First-principles data

## fluorinated (-111) surface of monoclinic HfO2 with 18.3 F atoms per nm², surface F atom (bonded to Hf; 0.5 Å below the adsorbate-free surface's top heavy atom) beside reacted AlMe3 (split into CH3Al (on F) and C2H6 (with no bond to the surface)), surface coverage 0.76 nm⁻²
PBEsol ΔSCF on r²SCAN+rVV10 geometries results
remark: its lab check passed, but had no case like this; the surface is metastable, as it has a lower form; other products may be lower
F 1s core ionization energy (relative to the vacuum level of the surface with no adsorbate, calibrated using one experimental peak): 691.13 eV

## amorphous Al2O3 with 7.2 OH per nm², F atom (in a molecule with no bond to the surface; bonded to S; F-S 1.55 Å; one of 2 alike) of intact adsorbed SF4, coverage 0.90 per nm²
PBEsol ΔSCF on r²SCAN+rVV10 geometries results
remark: its lab check passed, but had no case like this; one small patch, and a learned potential made the glass; the surface is metastable, as it has a lower form; partly dissociated, with a bond stretched by over 18%; at best metastable, as a reacted form is lower; less sure, as electrons probably drifted into a level that the hole pulls down
F 1s core ionization energy (relative to the vacuum level of the surface with no adsorbate, calibrated using one experimental peak): 694.37 eV

## α-cristobalite SiO2(101) slab terminated by 2.4 Me3SiO and 2.4 OH groups per nm² of surface, F atom (bonded to C of the surface) of reacted ClF3 (split into CH3Cl (with CH3 from the slab, with no bond to the surface), CH3F (with CH3 from the slab, with no bond to the surface) and 2 × F (on Si)), surface coverage 0.61 nm⁻²
HSE06 ΔSCF on r²SCAN+rVV10 geometries results
remark: its lab check passed, but had no case like this; one of several forms of this termination; other products may be lower
F 1s core ionization energy (relative to the vacuum level of the surface with no adsorbate, calibrated using one experimental peak): 691.55 eV

## (2×1)-reconstructed Si(100) surface with one Si–OH and one Si–H per dimer, all Si–OH on the same side of the row, F atom (bonded to Si of the surface; one of 3 alike) of reacted ClF3 (split into Cl (on Si) and 3 × F (on Si)), surface coverage 0.85 nm⁻²
r²SCAN ΔSCF on r²SCAN+rVV10 geometries results
remark: other products may be lower
F 1s core ionization energy (relative to the vacuum level of the surface with no adsorbate, calibrated using one experimental peak): 689.65 eV

## clean NiSi(010) (Pnma setting, b the shortest axis), F atom (in F5W; bonded to W; F-W 1.89 Å) of reacted WF6 (split into F5W (on Si) and F (on Si)), surface coverage 0.89 nm⁻²
PBEsol ΔSCF on r²SCAN+rVV10 geometries results
remark: its lab check passed, but had no case like this; the thin slab distorts; the surface is metastable, as it has a lower form; other products may be lower
fluorine 1s electron binding energy below the Fermi level after calibration against a single experimental peak: 685.18 eV